DFT results

Calculations on the reaction O-AlMe2* + MeOH → O-AlMe(OMe)* + CH4 (co-reactant's ligand exchange; following O-H* + AlMe3 → O-AlMe2* + CH4; the grafted Al is bonded to one O and one OH of the surface) on α-cristobalite SiO2(101) with 4.9 single silanols per nm² (1.63 nm² cell) with r2SCAN+rVV10 yield an E_HOMO (slab, vs. vacuum, before reaction) of -6.67 eV, a slab LUMO energy relative to vacuum before the reaction step of -1.56 eV and a change in outward dipole moment per cell from the initial surface to the transition state of 0.52 e Å.
Calculations on the etch step (*Ge)(*GeH)2Ge(OH) + H2O(g) + NH3(g) → (*GeH)2Ge(OH)2 + *GeH + NH3(g) (H2O breaking the Ge-Ge back bond, with NH3 as the proton's relay) on Ge(110), with one H on each top Ge atom (1.36 nm² cell) with r2SCAN+rVV10 (remark: its k-points omit Γ, so the gap may be too wide) yield a HOMO level of the slab before the etch step (E_vac = 0) of -5.12 eV, a lowest unoccupied level of the slab relative to the vacuum level before reaction of -3.00 eV, an E_HOMO − E_vac of the slab (after the step, any gaseous product desorbed) of -5.07 eV and an E_LUMO − E_vac of the slab (after the step, any gaseous product desorbed) of -2.93 eV.
Calculations on the etch step (*Si)(*SiH)SiBr2 + HBr(g) → (*Si)SiBr3 + *SiH2 (HBr breaking the Si-Si chain bond; once the site has reacted with 1 HBr) on (110)-oriented silicon in which every top surface atom carries one H atom (1.25 nm² supercell) with r2SCAN+rVV10 (remark: its k-points omit Γ, so the gap may be too wide) yield a HOMO level of the slab before the etch step (E_vac = 0) of -5.57 eV and a lowest unoccupied level of the slab relative to the vacuum level before reaction of -3.58 eV.
Calculations on the reaction O-H* + (O)2Zr(C5H5)(NMe2)* → (O)3Zr(C5H5)* + HNMe2 (later ligand exchange; following O-H* + ZrCp(NMe2)3 → O-Zr(C5H5)(NMe2)2* + HNMe2 and then O-H* + O-Zr(C5H5)(NMe2)2* → (O)2Zr(C5H5)(NMe2)* + HNMe2; the grafted Zr is bonded to three O of the surface) on hydroxylated m-HfO₂(001) slab carrying 7.6 bridging OH groups per square nanometre (1.06 nm² surface cell) with r2SCAN+rVV10 yield an E_HOMO (slab, vs. vacuum, before reaction) of -5.62 eV, a slab LUMO energy relative to vacuum before the reaction step of -2.01 eV, a change in outward dipole moment per cell from the initial surface to the transition state of -0.06 e Å and a Hirshfeld net atomic charge of the reacting hafnium in the activated complex of 0.90 e.